{"compound": "Se4 Ta1 V1", "space_group": "C2/m", "method": "r2SCAN+rVV10", "layer thickness between outermost nuclei [Å]": 3.19, "layer strain when freed [%]": -0.2, "layer spacing in the crystal [Å]": 6.22, "shortest contact between layers [Å]": 3.62}
{"compound": "Br1 In1 Te1", "space_group": "P2_1/c", "method": "r2SCAN+rVV10", "layer thickness between outermost nuclei [Å]": 4.20, "layer spacing in the crystal [Å]": 6.53, "shortest contact between layers [Å]": 3.87}
{"compound": "Ag3 Br8 Ni1", "space_group": "C2/m", "method": "r2SCAN+U+rVV10", "layer thickness between outermost nuclei [Å]": 3.23, "layer spacing in the crystal [Å]": 6.02, "shortest contact between layers [Å]": 3.44}
{"compound": "C16H10CdN6S2", "space_group": "P-1", "method": "r2SCAN+rVV10", "layer thickness between outermost nuclei [Å]": 6.84, "layer spacing in the crystal [Å]": 5.66, "shortest contact between layers [Å]": 2.23}
{"compound": "La1 Se4 V1", "space_group": "P-1", "method": "r2SCAN+rVV10", "layer thickness between outermost nuclei [Å]": 5.77, "layer spacing in the crystal [Å]": 7.19, "shortest contact between layers [Å]": 3.59}
{"compound": "C1 Nb1 Se2 V1", "space_group": "P3m1", "method": "r2SCAN+rVV10", "layer thickness between outermost nuclei [Å]": 5.72, "layer strain when freed [%]": 0.0, "layer spacing in the crystal [Å]": 8.95, "shortest contact between layers [Å]": 3.73}
{"compound": "Br1 Np1 Se1", "space_group": "Pmmn", "method": "r2SCAN+rVV10", "layer thickness between outermost nuclei [Å]": 6.39, "layer spacing in the crystal [Å]": 7.82, "shortest contact between layers [Å]": 3.87}
{"compound": "Ba1 Co1 P1", "space_group": "P4/nmm", "method": "r2SCAN+rVV10", "layer thickness between outermost nuclei [Å]": 5.50, "layer strain when freed [%]": -0.2, "layer spacing in the crystal [Å]": 9.83, "shortest contact between layers [Å]": 5.06}